Formula & Symmetry & System & Method & Remark & Result \\
\hline
LaIrGe$_3$ & I4mm & point defect $\mathrm{Si_{Ge}}$ (4-fold site), 16.7% Si & DFT-PBEsol & - & DOS near E$_F$ (about ±0.4 eV) 0.309 states/eV per atom \\
Cu2BiSb & P-6m2 & under -2% of biaxial strain in the (0001) plane & DFT-PBE & - & DOS near E$_F$ (about ±0.4 eV) 0.417 states/eV per atom \\
TiCr$_3$Fe$_4$S$_8$ & P$\bar{3}$m1 & - & DFT-PBE & not the ground state; doubtful & DOS near E$_F$ (about ±0.4 eV) 0.721 states/eV per atom; largest local magnetic moment (spin contribution) 2.851 Bohr magnetons \\
Nb$_3$CN$_2$ & P$\bar{6}$m2 & neutral point defect $\mathrm{V_{Nb}}$ (next to 3 C and 3 N), 24-atom cell & r2SCAN+D3(BJ) & - & DOS near E$_F$ (about ±0.4 eV) 0.311 states/eV per atom \\
SnGe3 & R3m & In substituting for Sn, 14.3% In & DFT-PBEsol & - & DOS near E$_F$ (about ±0.4 eV) 0.149 states/eV per atom \\
Mo$_3$CP$_2$ & R32 & point defect $\mathrm{O_{C}}$, 1 in 4 & DFT (LDA) & - & DOS near E$_F$ (about ±0.4 eV) 0.541 states/eV per atom \\
Mg$_3$ZnIn$_2$ & P$\bar{6}$2m & neutral point defect $\mathrm{V_{In}}$, 36-atom cell & DFT-PBE & - & DOS near E$_F$ (about ±0.4 eV) 0.413 states/eV per atom \\
VFe2Sn & Fm-3m & - & DFT-PBEsol & not the ground state & DOS near E$_F$ (about ±0.4 eV) 1.035 states/eV per atom; spin polarization ratio near the Fermi energy 40.31 %; largest local magnetic moment (spin contribution) 0.588 Bohr magnetons \\
AuAg2 & P-3m1 & In substituting for Ag, 5.56% In & DFT-PBEsol & doubtful: the k-mesh, or the interpolation on it, may be too coarse & DOS near E$_F$ (about ±0.4 eV) 0.240 states/eV per atom \\
CaBe$_2$Ge$_2$ & P4/nmm & - & DFT-PBEsol & - & DOS near E$_F$ (about ±0.4 eV) 0.154 states/eV per atom \\
NbW3S4Se4 & P3m1 & - & PBE+D3(BJ) & - & DOS near E$_F$ (about ±0.4 eV) 0.212 states/eV per atom \\
HfMoAs$_2$ & Imm2 & neutral point defect $\mathrm{V_{As}}$ (next to 4 Hf and 2 Mo), 36-atom cell & DFT-PBEsol & - & DOS near E$_F$ (about ±0.4 eV) 0.357 states/eV per atom \\
Na$_2$SnBi$_5$ & I4/mmm & - & DFT-PBEsol & - & DOS near E$_F$ (about ±0.4 eV) 0.528 states/eV per atom \\
IrCu$_5$Al$_6$ & Pmmm & - & r2SCAN+SOC & - & DOS near E$_F$ (about ±0.4 eV) 0.219 states/eV per atom \\
β-tin Si & I41/amd & In substituting for Si, 1 in 48 & DFT-PBE & - & DOS near E$_F$ (about ±0.4 eV) 0.373 states/eV per atom \\
ZrSi2-type HfSi$_2$ & - & - & LAK & - & DOS near E$_F$ (about ±0.4 eV) 0.220 states/eV per atom \\
HfTaNbC3 & P3m1 & neutral C vacancy (next to 3 Hf and 3 Ta), 24-atom cell & DFT (r2SCAN) & - & DOS near E$_F$ (about ±0.4 eV) 0.298 states/eV per atom \\
RhCu$_5$Al$_6$ & Pmmm & neutral point defect $\mathrm{Rh_{Cu}}$ (next to 8 Al and 6 Cu), 24-atom cell & DFT (r2SCAN) & - & DOS near E$_F$ (about ±0.4 eV) 0.233 states/eV per atom \\
HfZrTi4N6 & C2 & - & SCAN & - & DOS near E$_F$ (about ±0.4 eV) 0.398 states/eV per atom \\
MnFe$_2$Co & P4mm & - & DFT-PBE & - & DOS near E$_F$ (about ±0.4 eV) 0.915 states/eV per atom; spin polarization ratio near the Fermi energy 35.44 %; largest local magnetic moment (spin contribution) 2.564 Bohr magnetons \\
Sn$_3$SiGe$_4$ & P$\bar{4}$3m & - & DFT-PBE & - & DOS near E$_F$ (about ±0.4 eV) 0.070 states/eV per atom; excess enthalpy over a mechanical mixture of F$\bar{4}$3m SiGe and F$\bar{4}$3m SnGe 31.54 meV/atom \\
TaMoCN & P-6m2 & - & DFT (r2SCAN) & - & DOS near E$_F$ (about ±0.4 eV) 0.418 states/eV per atom \\
AlCu & P4/mmm & Ag substituting for Cu, under +1.5% of biaxial strain in the (001) plane, 1 in 16 & PBEsol+D3(BJ) & - & DOS near E$_F$ (about ±0.4 eV) 0.307 states/eV per atom \\
TaNb$_3$N$_4$ & P$\bar{6}$m2 & - & optB88-vdW & - & DOS near E$_F$ (about ±0.4 eV) 0.113 states/eV per atom \\